Computed values

At the r2SCAN+U level, CaUF<sub>6</sub> (P31m) shows a bulk modulus of 95 GPa.

At the r2SCAN level, GdLuO<sub>3</sub> (R-3) shows a bulk modulus of 150 GPa.

At the r2SCAN+rVV10 level, K<sub>2</sub>MgAu<sub>2</sub> (Immm) shows a bulk modulus of 32 GPa.

When TlS (I4/mcm) is measured, the bulk modulus is 29 GPa (TlSe type (TlS I), polycrystal, 298 K, high-pressure X-ray diffraction). According to r2SCAN+rVV10, TlSe-type TlS has a bulk modulus of 34 GPa.

At the r2SCAN level, La<sub>6</sub>Al<sub>6</sub>Sn<sub>36</sub>Sb<sub>11</sub> (P-3m1) shows a bulk modulus of 47 GPa.

According to r2SCAN, HfB<sub>12</sub> (Fm-3m) has a bulk modulus of 242 GPa.

According to r2SCAN, PbLa<sub>10</sub>S<sub>16</sub> (P-4) has a bulk modulus of 68 GPa.

According to r2SCAN, SrRh2B2 (Fddd) has a bulk modulus of 152 GPa.

According to r2SCAN, YOs<sub>2</sub>Ge<sub>2</sub> (I4/mmm) has a bulk modulus of 161 GPa.

At the r2SCAN+rVV10 level, Zn<sub>3</sub>CoS<sub>4</sub> (P-43m) shows a bulk modulus of 80 GPa.

According to r2SCAN, WPd<sub>4</sub> (I4/m) has a bulk modulus of 231 GPa.

According to r2SCAN+U, V<sub>2</sub>Si<sub>3</sub>O<sub>9</sub> (P321) has a bulk modulus of 122 GPa.